Relaxed structures from a DFT study of Ru(acac)3 adsorbed on Ru(10-15) precovered with 4.1 CH3 per nm²

They can include metastable forms and reference structures, such as a clean host or a free molecule. Learned potentials proposed many of the starting structures, and made any amorphous part.

A slab (C22H42O6Ru101), relaxed in rev-vdW-DF2 with the first 50 atoms held:
171
Lattice="14.2115 0 0 -6.4626 11.9131 0 0 0 27.5" pbc="T T F"
Ru 7.378 0.919 6
Ru 6.086 3.301 6
Ru 4.793 5.684 6
Ru 3.501 8.067 6
Ru 2.208 10.449 6
Ru 0.273 0.148 6.134
Ru -1.02 2.53 6.134
Ru -2.312 4.913 6.134
Ru -3.605 7.296 6.134
Ru -4.897 9.678 6.134
Ru 4.793 1.058 6.803
Ru 3.501 3.441 6.803
Ru 2.208 5.824 6.803
Ru 0.916 8.206 6.803
Ru -0.377 10.589 6.803
Ru 11.899 0.287 6.937
Ru 10.607 2.67 6.937
Ru 9.314 5.053 6.937
Ru 8.022 7.435 6.937
Ru 6.729 9.818 6.937
Ru 2.208 1.198 7.607
Ru 0.916 3.581 7.607
Ru -0.377 5.963 7.607
Ru -1.669 8.346 7.607
Ru -2.962 10.729 7.607
Ru 9.314 0.427 7.741
Ru 8.022 2.81 7.741
Ru 6.729 5.192 7.741
Ru 5.437 7.575 7.741
Ru 4.144 9.957 7.741
Ru -0.377 1.338 8.41
Ru -1.669 3.72 8.41
Ru -2.962 6.103 8.41
Ru -4.254 8.485 8.41
Ru -5.547 10.868 8.41
Ru 6.729 0.567 8.544
Ru 5.437 2.949 8.544
Ru 4.144 5.332 8.544
Ru 2.852 7.714 8.544
Ru 1.559 10.097 8.544
Ru 11.25 1.477 9.214
Ru 9.957 3.86 9.214
Ru 8.665 6.242 9.214
Ru 7.372 8.625 9.214
Ru 6.08 11.008 9.214
Ru 4.144 0.706 9.348
Ru 2.852 3.089 9.348
Ru 1.559 5.471 9.348
Ru 0.267 7.854 9.348
Ru -1.026 10.237 9.348
Ru 8.664 1.616 10.004
Ru 7.386 3.998 10.026
Ru 6.086 6.386 10.026
Ru 4.801 8.768 10.009
Ru 3.5 11.158 10.012
Ru 1.584 0.856 10.131
Ru 0.26 3.235 10.078
Ru -1.021 5.615 10.117
Ru -2.32 7.997 10.119
Ru -3.606 10.383 10.134
Ru 6.082 1.748 10.79
Ru 4.774 4.127 10.784
Ru 3.502 6.511 10.763
Ru 2.188 8.896 10.774
Ru 0.897 11.302 10.783
Ru 11.89 3.366 10.949
Ru 9.285 8.133 10.95
Ru 13.191 0.982 10.959
Ru 10.581 5.729 10.963
Ru 8.011 10.528 10.981
Ru 3.51 1.899 11.612
Ru 2.177 4.259 11.602
Ru 0.894 6.669 11.622
Ru -0.41 9.026 11.609
Ru -1.689 11.402 11.641
Ru 10.586 1.129 11.715
Ru 9.306 3.489 11.72
Ru 6.738 8.288 11.701
Ru 7.986 5.866 11.77
Ru 5.397 10.635 11.78
Ru 0.883 2.051 12.32
Ru -0.377 4.42 12.289
Ru -1.684 6.804 12.316
Ru -3.01 9.176 12.326
Ru 4.111 8.402 12.444
Ru -4.242 11.557 12.397
Ru 7.918 1.211 12.526
Ru 6.675 3.65 12.482
Ru 5.38 5.947 12.501
Ru 2.825 10.719 12.456
Ru 12.544 2.21 13.13
Ru 8.737 9.349 13.133
Ru 11.342 4.568 13.164
Ru 2.852 6.185 13.219
Ru 10.088 7.012 13.174
Ru 7.492 11.805 13.184
Ru 5.38 1.335 13.342
Ru 4.05 3.803 13.323
Ru 1.561 8.451 13.332
Ru 0.332 10.912 13.267
C 4.512 10.159 13.835
C 7.072 5.4 13.896
H 5.484 10.725 13.944
H 8.061 5.896 14.067
O 2.713 0.31 14.443
H 7.122 4.417 14.44
H 6.315 6.025 14.447
H 4.682 9.186 14.368
H 3.763 10.737 14.438
C 7.898 0.734 14.641
O 11.154 2.117 14.685
O 2.614 3.177 14.73
H -0.602 9.908 14.704
H 8.974 0.904 14.829
Ru 1.221 1.613 14.805
C 7.818 8.806 14.934
H 6.735 8.986 14.926
C 0.253 9.18 14.857
C 3.963 0.477 14.98
O -0.514 2.763 15.018
H 8.758 3.235 14.993
C 10.895 3.387 15.024
H 3.326 6.697 15.048
H -0.318 8.242 14.984
C 2.519 7.524 15.064
H 1.23 11.619 15.053
H 7.303 1.434 15.247
H 0.89 5.084 15.188
C -3.483 7.44 15.165
H 8.005 7.769 15.243
O 14.073 0.179 15.338
C 4.5 1.756 15.332
C 3.857 3.06 15.295
H -2.408 7.268 15.324
C -0.878 3.936 15.432
C -2.245 4.313 15.352
H -2.372 10.27 15.378
H 3.085 8.356 15.514
H -3.709 8.476 15.456
C 9.545 3.607 15.659
H 8.309 9.491 15.652
H 10.148 6.767 15.824
H 1.758 7.177 15.778
H 0.763 9.44 15.798
H 9.368 4.668 15.88
H -2.517 5.238 15.857
C -2.183 11.225 15.885
C 0.165 4.847 15.989
H 11.493 0.032 16.057
H 5.324 1.697 16.055
H 5.783 10.338 16.223
H 3.696 4.986 16.261
H -1.156 11.252 16.273
C 4.185 4.016 16.418
H -0.275 5.775 16.376
C 13.55 0.105 16.536
H 5.272 4.178 16.486
H 9.498 3.035 16.605
C 5.754 11.352 16.642
H -2.88 11.282 16.743
O 1.77 1.88 16.826
H 0.734 4.331 16.778
H 3.834 3.598 17.379
C -0.059 0.611 17.689
H 5.421 11.302 17.684
C 1.122 1.373 17.801
H 13.644 0.371 18.622
C 1.692 1.655 19.169
H 2.661 1.14 19.27
H 1.886 2.732 19.277
H 1.031 1.319 19.976

A slab (C22H42O6Ru101), relaxed in rev-vdW-DF2 with the first 50 atoms held:
171
Lattice="14.2115 0 0 -6.4626 11.9131 0 0 0 27.5" pbc="T T F"
Ru 7.378 0.919 6
Ru 6.086 3.301 6
Ru 4.793 5.684 6
Ru 3.501 8.067 6
Ru 2.208 10.449 6
Ru 0.273 0.148 6.134
Ru -1.02 2.53 6.134
Ru -2.312 4.913 6.134
Ru -3.605 7.296 6.134
Ru -4.897 9.678 6.134
Ru 4.793 1.058 6.803
Ru 3.501 3.441 6.803
Ru 2.208 5.824 6.803
Ru 0.916 8.206 6.803
Ru -0.377 10.589 6.803
Ru 11.899 0.287 6.937
Ru 10.607 2.67 6.937
Ru 9.314 5.053 6.937
Ru 8.022 7.435 6.937
Ru 6.729 9.818 6.937
Ru 2.208 1.198 7.607
Ru 0.916 3.581 7.607
Ru -0.377 5.963 7.607
Ru -1.669 8.346 7.607
Ru -2.962 10.729 7.607
Ru 9.314 0.427 7.741
Ru 8.022 2.81 7.741
Ru 6.729 5.192 7.741
Ru 5.437 7.575 7.741
Ru 4.144 9.957 7.741
Ru -0.377 1.338 8.41
Ru -1.669 3.72 8.41
Ru -2.962 6.103 8.41
Ru -4.254 8.485 8.41
Ru -5.547 10.868 8.41
Ru 6.729 0.567 8.544
Ru 5.437 2.949 8.544
Ru 4.144 5.332 8.544
Ru 2.852 7.714 8.544
Ru 1.559 10.097 8.544
Ru 11.25 1.477 9.214
Ru 9.957 3.86 9.214
Ru 8.665 6.242 9.214
Ru 7.372 8.625 9.214
Ru 6.08 11.008 9.214
Ru 4.144 0.706 9.348
Ru 2.852 3.089 9.348
Ru 1.559 5.471 9.348
Ru 0.267 7.854 9.348
Ru -1.026 10.237 9.348
Ru 8.668 1.616 10.017
Ru 7.383 3.998 10.01
Ru 6.085 6.385 10
Ru 4.796 8.772 10.006
Ru 3.491 11.152 10.014
Ru 1.579 0.852 10.125
Ru 0.264 3.232 10.12
Ru -1.012 5.611 10.125
Ru -2.303 8.003 10.131
Ru -3.589 10.378 10.118
Ru 6.09 1.757 10.764
Ru 4.779 4.129 10.782
Ru 3.475 6.502 10.787
Ru 2.193 8.926 10.781
Ru 0.904 11.296 10.782
Ru 13.173 0.989 10.933
Ru 11.874 3.382 10.939
Ru 10.608 5.735 10.921
Ru 9.301 8.159 10.917
Ru 8.024 10.499 10.953
Ru 3.489 1.903 11.626
Ru 2.16 4.247 11.605
Ru 0.91 6.637 11.629
Ru -0.396 9.056 11.643
Ru -1.656 11.396 11.645
Ru 10.596 1.131 11.718
Ru 9.302 3.493 11.72
Ru 7.98 5.859 11.706
Ru 5.409 10.667 11.721
Ru 6.697 8.257 11.768
Ru -0.409 4.362 12.325
Ru 0.861 2.007 12.358
Ru 5.382 6.061 12.449
Ru -1.709 6.806 12.373
Ru 4.11 8.369 12.444
Ru -2.987 9.127 12.364
Ru -4.286 11.585 12.351
Ru 7.975 1.252 12.455
Ru 6.679 3.613 12.489
Ru 2.819 10.758 12.515
Ru 9.903 6.917 13.022
Ru 12.582 2.185 13.133
Ru 7.413 11.733 13.069
Ru 5.36 1.338 13.239
Ru 11.276 4.597 13.199
Ru 1.565 8.505 13.239
Ru 8.784 9.378 13.173
Ru 4.243 3.814 13.262
Ru 2.816 6.165 13.341
Ru 0.348 10.945 13.355
C 5.87 7.786 13.875
H 6.867 8.3 13.999
C 1.403 0.725 14.269
H 6.966 3.843 14.393
H 5.132 8.439 14.401
H 2.404 0.271 14.488
H 1.52 1.821 14.468
H 5.961 6.849 14.474
H 4.731 10.617 14.497
C 3.679 10.944 14.477
H 0.412 5.665 14.626
O -1.677 7.074 14.564
H 10.133 0.103 14.715
C 5.857 3.977 14.681
H 3.22 3.471 14.911
C 2.999 4.598 14.935
C -1.69 5.761 14.909
H 7.925 1.933 15.011
O 9.586 6.675 15.04
Ru -3.327 8.279 14.991
H 0.709 0.34 15.05
H 1.921 4.583 15.125
H 5.831 4.976 15.143
C 2.542 7.441 15.073
H 2.158 8.527 15.088
O 5.335 0.967 15.196
C 12.301 1.682 15.158
O -2.015 9.867 15.241
H 3.115 10.385 15.24
C 6.5 0.305 15.29
C -0.337 5.274 15.33
C 10.029 5.42 15.313
O -5.031 9.366 15.348
H 12.386 0.604 15.369
H 5.704 3.201 15.443
H -0.284 4.178 15.363
C 11.388 5.052 15.384
H 6.865 10.239 15.412
H 11.287 2 15.455
H 3.544 7.561 15.517
C 0.147 10.813 15.582
H 8.01 4.8 15.674
C 7.666 1.162 15.757
H -1.158 2.217 15.765
H 3.538 4.995 15.807
H 1.891 6.917 15.787
C -0.859 9.804 15.778
H 11.598 4.123 15.918
H 8.562 0.568 15.965
H 9.234 3.521 15.955
C 9.018 4.593 16.041
H 1.094 10.559 16.059
H -0.097 5.674 16.335
C 8.517 9.366 16.467
C 7.192 10.073 16.451
H -0.922 7.771 16.58
H 7.357 1.684 16.681
H 0.633 8.634 16.806
C -0.458 8.737 16.767
H 7.273 11.055 16.945
O -3.146 7.785 17.019
H 6.425 9.493 16.983
H 9.044 4.871 17.111
C 8.973 8.784 17.654
H -0.796 9.081 17.76
C -4.054 8.056 17.879
H 8.309 8.897 18.511
H 10.476 6.397 19.197
C -3.793 7.495 19.256
H -2.814 7.847 19.616
H 9.645 7.777 19.98

A slab (C22H42O6Ru101), relaxed in rev-vdW-DF2 with the first 50 atoms held:
171
Lattice="14.2115 0 0 -6.4626 11.9131 0 0 0 27.5" pbc="T T F"
Ru 7.378 0.919 6
Ru 6.086 3.301 6
Ru 4.793 5.684 6
Ru 3.501 8.067 6
Ru 2.208 10.449 6
Ru 0.273 0.148 6.134
Ru -1.02 2.53 6.134
Ru -2.312 4.913 6.134
Ru -3.605 7.296 6.134
Ru -4.897 9.678 6.134
Ru 4.793 1.058 6.803
Ru 3.501 3.441 6.803
Ru 2.208 5.824 6.803
Ru 0.916 8.206 6.803
Ru -0.377 10.589 6.803
Ru 11.899 0.287 6.937
Ru 10.607 2.67 6.937
Ru 9.314 5.053 6.937
Ru 8.022 7.435 6.937
Ru 6.729 9.818 6.937
Ru 2.208 1.198 7.607
Ru 0.916 3.581 7.607
Ru -0.377 5.963 7.607
Ru -1.669 8.346 7.607
Ru -2.962 10.729 7.607
Ru 9.314 0.427 7.741
Ru 8.022 2.81 7.741
Ru 6.729 5.192 7.741
Ru 5.437 7.575 7.741
Ru 4.144 9.957 7.741
Ru -0.377 1.338 8.41
Ru -1.669 3.72 8.41
Ru -2.962 6.103 8.41
Ru -4.254 8.485 8.41
Ru -5.547 10.868 8.41
Ru 6.729 0.567 8.544
Ru 5.437 2.949 8.544
Ru 4.144 5.332 8.544
Ru 2.852 7.714 8.544
Ru 1.559 10.097 8.544
Ru 11.25 1.477 9.214
Ru 9.957 3.86 9.214
Ru 8.665 6.242 9.214
Ru 7.372 8.625 9.214
Ru 6.08 11.008 9.214
Ru 4.144 0.706 9.348
Ru 2.852 3.089 9.348
Ru 1.559 5.471 9.348
Ru 0.267 7.854 9.348
Ru -1.026 10.237 9.348
Ru 8.671 1.625 10.018
Ru 7.378 3.991 10.014
Ru 6.072 6.393 10.028
Ru 4.803 8.771 10.013
Ru 3.503 11.159 10.011
Ru 1.585 0.852 10.133
Ru 0.256 3.234 10.082
Ru -1.015 5.609 10.117
Ru -2.31 7.994 10.116
Ru -3.596 10.392 10.14
Ru 6.076 1.76 10.797
Ru 4.775 4.136 10.778
Ru 3.496 6.514 10.754
Ru 2.188 8.898 10.777
Ru 0.889 11.292 10.787
Ru 11.886 3.369 10.945
Ru 9.296 8.136 10.948
Ru 13.195 0.98 10.954
Ru 10.585 5.737 10.97
Ru 8.01 10.527 10.953
Ru 3.508 1.896 11.612
Ru 2.169 4.256 11.594
Ru 0.891 6.676 11.629
Ru -0.403 9.02 11.594
Ru -1.675 11.399 11.644
Ru 10.589 1.134 11.712
Ru 9.295 3.509 11.716
Ru 7.985 5.88 11.703
Ru 6.739 8.279 11.707
Ru 5.407 10.635 11.784
Ru 0.877 2.045 12.322
Ru -0.38 4.404 12.299
Ru -1.704 6.773 12.347
Ru -2.994 9.191 12.321
Ru 4.119 8.399 12.448
Ru -4.243 11.554 12.395
Ru 7.95 1.23 12.498
Ru 6.644 3.658 12.492
Ru 5.398 5.928 12.52
Ru 2.842 10.723 12.452
Ru 12.545 2.194 13.132
Ru 10.029 7.015 13.13
Ru 8.745 9.296 13.127
Ru 11.314 4.53 13.158
Ru 2.844 6.187 13.209
Ru 7.504 11.772 13.171
Ru 5.372 1.335 13.347
Ru 4.012 3.791 13.327
Ru 1.589 8.493 13.342
Ru 0.362 10.974 13.276
C 4.524 10.186 13.845
H 5.5 10.747 13.948
C 6.609 5.272 14.206
H -1.417 7.234 14.29
C -2.466 7.681 14.337
O 2.726 0.311 14.438
H 8.521 1.286 14.389
H 6.916 4.181 14.394
H 7.529 5.849 14.351
H 4.703 9.209 14.368
H -2.305 8.775 14.462
H 3.792 10.769 14.459
O 11.082 2.124 14.645
C 7.786 0.451 14.684
O 2.53 3.176 14.717
Ru 1.193 1.565 14.814
C 8.658 8.091 14.873
H -0.348 10.139 14.9
C 3.984 0.527 14.963
O -0.571 2.685 15.05
H 8.697 3.287 15.033
C 10.845 3.386 15.013
H 5.904 5.464 15.032
H 3.344 6.655 15.017
H 9.106 7.047 14.966
C 2.552 7.502 15.046
C 0.487 9.371 14.963
H 7.592 7.925 15.097
H 0.858 5.022 15.205
H -0.083 8.468 15.24
O 14.186 0.009 15.296
C 4.47 1.836 15.311
C 3.762 3.106 15.31
C -2.269 4.287 15.345
H -2.864 7.301 15.293
H 1.985 11.705 15.272
H 7.08 0.943 15.372
C -0.914 3.874 15.444
H 3.142 8.308 15.509
H -2.296 10.344 15.483
C 9.514 3.624 15.682
H 9.151 8.682 15.667
H 1.788 7.158 15.76
H 1.127 9.671 15.807
H 6.584 9.664 15.783
H 9.363 4.687 15.915
H -2.524 5.218 15.856
C -2.146 11.332 15.936
H 5.294 1.815 16.036
C 0.141 4.769 16.008
H 3.529 5.008 16.315
H -1.126 11.408 16.336
H -0.29 5.69 16.421
H 5.437 10.847 16.438
C 4.005 4.032 16.478
C 7.471 11.474 16.497
H 9.476 3.042 16.622
H 5.083 4.184 16.64
C 6.434 10.4 16.583
O 1.723 1.808 16.835
H 0.718 4.232 16.777
H -2.855 11.41 16.782
H 3.577 3.585 17.392
H 6.459 9.899 17.558
C 0.336 0.037 17.656
C 1.282 1.076 17.784
H 7.79 11.45 18.578
H 2.944 1.194 19.132
C 1.858 1.382 19.145
H 1.719 2.449 19.375
H 1.403 0.779 19.94

A slab (C22H42O6Ru101), relaxed in rev-vdW-DF2 with the first 50 atoms held:
171
Lattice="14.2115 0 0 -6.4626 11.9131 0 0 0 27.5" pbc="T T F"
Ru 7.378 0.919 6
Ru 6.086 3.301 6
Ru 4.793 5.684 6
Ru 3.501 8.067 6
Ru 2.208 10.449 6
Ru 0.273 0.148 6.134
Ru -1.02 2.53 6.134
Ru -2.312 4.913 6.134
Ru -3.605 7.296 6.134
Ru -4.897 9.678 6.134
Ru 4.793 1.058 6.803
Ru 3.501 3.441 6.803
Ru 2.208 5.824 6.803
Ru 0.916 8.206 6.803
Ru -0.377 10.589 6.803
Ru 11.899 0.287 6.937
Ru 10.607 2.67 6.937
Ru 9.314 5.053 6.937
Ru 8.022 7.435 6.937
Ru 6.729 9.818 6.937
Ru 2.208 1.198 7.607
Ru 0.916 3.581 7.607
Ru -0.377 5.963 7.607
Ru -1.669 8.346 7.607
Ru -2.962 10.729 7.607
Ru 9.314 0.427 7.741
Ru 8.022 2.81 7.741
Ru 6.729 5.192 7.741
Ru 5.437 7.575 7.741
Ru 4.144 9.957 7.741
Ru -0.377 1.338 8.41
Ru -1.669 3.72 8.41
Ru -2.962 6.103 8.41
Ru -4.254 8.485 8.41
Ru -5.547 10.868 8.41
Ru 6.729 0.567 8.544
Ru 5.437 2.949 8.544
Ru 4.144 5.332 8.544
Ru 2.852 7.714 8.544
Ru 1.559 10.097 8.544
Ru 11.25 1.477 9.214
Ru 9.957 3.86 9.214
Ru 8.665 6.242 9.214
Ru 7.372 8.625 9.214
Ru 6.08 11.008 9.214
Ru 4.144 0.706 9.348
Ru 2.852 3.089 9.348
Ru 1.559 5.471 9.348
Ru 0.267 7.854 9.348
Ru -1.026 10.237 9.348
Ru 8.681 1.609 9.986
Ru 7.388 4.02 10.024
Ru 6.103 6.387 10.032
Ru 4.794 8.766 10.007
Ru 3.507 11.136 10.008
Ru 1.568 0.842 10.135
Ru 0.293 3.224 10.134
Ru -1.012 5.606 10.112
Ru -2.308 7.996 10.109
Ru -3.604 10.388 10.119
Ru 6.052 1.748 10.79
Ru 4.795 4.139 10.775
Ru 3.478 6.516 10.79
Ru 2.184 8.906 10.773
Ru 0.911 11.286 10.777
Ru 13.184 0.977 10.921
Ru 11.876 3.391 10.931
Ru 8.005 10.51 10.936
Ru 10.587 5.717 10.966
Ru 9.284 8.132 10.955
Ru 3.481 1.878 11.638
Ru 2.188 4.285 11.617
Ru 0.889 6.653 11.614
Ru -0.372 9.032 11.612
Ru -1.703 11.418 11.635
Ru 10.579 1.088 11.73
Ru 9.314 3.485 11.703
Ru 5.434 10.655 11.708
Ru 7.981 5.854 11.839
Ru 6.677 8.272 11.782
Ru -0.425 4.394 12.33
Ru -1.719 6.805 12.325
Ru -2.999 9.16 12.339
Ru -4.256 11.505 12.336
Ru 7.963 1.318 12.417
Ru 0.862 2.022 12.371
Ru 6.646 3.625 12.452
Ru 5.345 6.052 12.481
Ru 4.093 8.381 12.469
Ru 2.812 10.803 12.472
Ru 12.429 2.047 13.071
Ru 10.038 6.973 13.111
Ru 4.15 3.78 13.233
Ru 11.392 4.549 13.207
Ru 1.565 8.532 13.241
Ru 8.785 9.38 13.163
Ru 7.407 11.726 13.171
Ru 5.506 1.398 13.287
Ru 0.349 10.897 13.279
Ru 2.823 6.093 13.358
C 5.684 7.833 13.921
C 8.217 5.701 13.986
H 6.66 8.342 14.088
H 0.024 4.549 14.232
C -2.421 8.026 14.226
O 8.075 2.183 14.323
H 8.126 4.644 14.301
H -2.258 9.148 14.284
H -1.406 7.598 14.399
H 4.91 8.49 14.416
O 2.955 11.606 14.413
Ru 10.065 1.703 14.542
O 1.058 2.359 14.477
C -1.073 4.685 14.537
H 9.251 5.896 14.468
H 5.69 6.883 14.509
H 7.523 6.317 14.569
C 6.945 1.597 14.947
H 3.289 1.156 14.99
O 12.195 1.508 15.029
H -1.069 5.656 15.047
C 1.646 7.043 14.95
H 0.848 7.868 14.957
C 1.748 11.216 14.995
C 12.878 0.298 15.089
C 1.148 1.232 15.097
O 10.451 3.671 15.067
H 4.23 3.986 15.147
C 3.518 4.898 15.079
H -3.047 7.792 15.101
C 7.069 0.16 15.191
H 1.036 6.151 15.156
C 0.106 0.278 15.3
H -1.212 3.866 15.258
C 8.825 8.985 15.255
H 4.691 10.926 15.26
H 8.958 7.924 15.518
H 2.61 4.553 15.597
C 2.49 0.95 15.728
H 4.058 5.637 15.693
H -3.017 5.984 15.694
H 7.893 9.319 15.734
H 2.689 9.4 15.684
H -4.541 9.553 15.682
H 6.345 3.492 15.795
H 2.293 7.253 15.814
H 6.223 10.179 15.787
C 5.643 11.108 15.768
H -6.023 11.321 15.866
H -0.098 11.693 15.942
C 6.462 2.445 16.109
C 1.998 10.169 16.057
H -3.88 11.838 16.109
C 10.462 4.072 16.31
H 1.067 9.69 16.389
O 9.731 1.159 16.47
H 5.494 2.083 16.487
H 2.629 1.659 16.563
C 10.728 5.526 16.568
H 9.783 6.054 16.78
H 5.421 11.405 16.81
H 7.194 2.411 16.938
H 2.479 10.662 16.92
C 10.212 3.279 17.434
H -2.828 5.652 17.441
C 9.877 1.923 17.486
H 10.274 3.799 18.39
H 8.652 0.775 18.82
C 9.645 1.249 18.814
H 10.387 0.447 18.952
H 9.717 1.951 19.653

A slab (C22H42O6Ru101), relaxed in rev-vdW-DF2 with the first 50 atoms held:
171
Lattice="14.2115 0 0 -6.4626 11.9131 0 0 0 27.5" pbc="T T F"
Ru 7.378 0.919 6
Ru 6.086 3.301 6
Ru 4.793 5.684 6
Ru 3.501 8.067 6
Ru 2.208 10.449 6
Ru 0.273 0.148 6.134
Ru -1.02 2.53 6.134
Ru -2.312 4.913 6.134
Ru -3.605 7.296 6.134
Ru -4.897 9.678 6.134
Ru 4.793 1.058 6.803
Ru 3.501 3.441 6.803
Ru 2.208 5.824 6.803
Ru 0.916 8.206 6.803
Ru -0.377 10.589 6.803
Ru 11.899 0.287 6.937
Ru 10.607 2.67 6.937
Ru 9.314 5.053 6.937
Ru 8.022 7.435 6.937
Ru 6.729 9.818 6.937
Ru 2.208 1.198 7.607
Ru 0.916 3.581 7.607
Ru -0.377 5.963 7.607
Ru -1.669 8.346 7.607
Ru -2.962 10.729 7.607
Ru 9.314 0.427 7.741
Ru 8.022 2.81 7.741
Ru 6.729 5.192 7.741
Ru 5.437 7.575 7.741
Ru 4.144 9.957 7.741
Ru -0.377 1.338 8.41
Ru -1.669 3.72 8.41
Ru -2.962 6.103 8.41
Ru -4.254 8.485 8.41
Ru -5.547 10.868 8.41
Ru 6.729 0.567 8.544
Ru 5.437 2.949 8.544
Ru 4.144 5.332 8.544
Ru 2.852 7.714 8.544
Ru 1.559 10.097 8.544
Ru 11.25 1.477 9.214
Ru 9.957 3.86 9.214
Ru 8.665 6.242 9.214
Ru 7.372 8.625 9.214
Ru 6.08 11.008 9.214
Ru 4.144 0.706 9.348
Ru 2.852 3.089 9.348
Ru 1.559 5.471 9.348
Ru 0.267 7.854 9.348
Ru -1.026 10.237 9.348
Ru 8.669 1.619 10.01
Ru 7.366 4.001 9.999
Ru 6.09 6.393 10
Ru 4.783 8.769 9.989
Ru 3.5 11.162 10.012
Ru 1.583 0.839 10.131
Ru 0.272 3.239 10.128
Ru -1.012 5.604 10.116
Ru -2.298 7.987 10.119
Ru -3.604 10.394 10.118
Ru 6.057 1.766 10.799
Ru 4.782 4.133 10.795
Ru 3.49 6.534 10.79
Ru 2.197 8.918 10.785
Ru 0.916 11.288 10.785
Ru 13.2 0.963 10.928
Ru 11.888 3.392 10.913
Ru 10.589 5.743 10.939
Ru 9.288 8.118 10.929
Ru 7.989 10.495 10.936
Ru 2.167 4.306 11.623
Ru 0.885 6.676 11.631
Ru -0.384 9.046 11.619
Ru -1.708 11.419 11.648
Ru 9.273 3.507 11.705
Ru 7.994 5.881 11.72
Ru 6.682 8.267 11.698
Ru 5.424 10.641 11.684
Ru 10.569 1.13 11.766
Ru 3.477 1.885 11.768
Ru 0.91 2.001 12.329
Ru -2.976 9.116 12.312
Ru 6.713 3.674 12.441
Ru -0.448 4.401 12.397
Ru -1.754 6.769 12.353
Ru 4.113 8.418 12.441
Ru -4.367 11.48 12.377
Ru 7.962 1.269 12.466
Ru 5.389 6.033 12.479
Ru 2.837 10.772 12.494
Ru 12.539 2.16 13.024
Ru 11.148 4.469 13.147
Ru 9.943 7.006 13.116
Ru 8.679 9.319 13.13
Ru 0.259 10.907 13.249
Ru 7.298 11.735 13.222
Ru 4.189 3.896 13.283
Ru 2.889 6.238 13.256
Ru 1.562 8.589 13.273
Ru 5.504 1.44 13.352
C 2.744 2.159 13.822
H 1.594 2.139 14.057
C -2.288 7.976 14.192
H -2.032 9.063 14.28
H 2.899 3.137 14.433
H -1.313 7.458 14.379
H 3.106 1.36 14.491
O 8.506 1.599 14.508
C -0.045 4.595 14.504
H -3.975 11.364 14.496
O 4.015 11.613 14.473
Ru 10.57 1.762 14.624
C 4.765 5.661 14.62
H 5.777 6.152 14.61
H 7.739 8.304 14.593
H 4.042 9.017 14.565
H 1.029 4.396 14.656
C 8.56 7.511 14.713
C -4.523 10.399 14.682
H -0.239 5.63 14.816
H 7.952 6.6 14.828
H 8.324 4.246 14.861
C 5.011 10.912 14.931
H -2.973 7.718 15.012
O 12.547 1.887 15.064
C 7.536 2.258 15.109
H -0.629 3.908 15.128
C 1.733 7.492 15.092
H -3.776 9.737 15.137
C 13.361 0.774 15.226
O 10.777 3.768 15.16
H 4.919 4.68 15.151
O 0.614 11.203 15.193
C 6.332 11.365 15.213
C 6.076 0.174 15.33
H 4.132 6.284 15.279
H 1.864 6.396 15.258
C 4.693 9.508 15.328
C 6.316 1.605 15.411
H 0.677 7.683 15.371
H -5.288 10.627 15.433
H 5.593 8.902 15.49
C 7.801 3.639 15.618
H 9.08 7.754 15.655
H 6.928 10.616 15.741
H 2.39 8.028 15.792
H -1.895 10.599 15.753
H 6.869 4.135 15.918
H 0.701 2.077 15.962
H 5.608 2.189 16.006
H -2.026 5.858 15.95
H 4.048 0.353 16.14
C -1.563 11.572 16.131
C 0.225 1.123 16.23
H 10.46 6.194 16.185
H 4.085 9.538 16.249
H 0.998 0.353 16.321
C 10.99 4.152 16.392
H 8.453 3.573 16.507
O 10.324 1.206 16.608
C -2.904 5.599 16.559
H -0.247 1.264 17.22
H -1.226 11.427 17.174
C 10.908 3.335 17.523
C 10.607 1.962 17.598
H -2.712 5.858 17.606
H 11.117 3.833 18.468
C 10.611 1.271 18.938
H 11.418 0.521 18.954
H 9.665 0.727 19.074
H 10.756 1.97 19.77
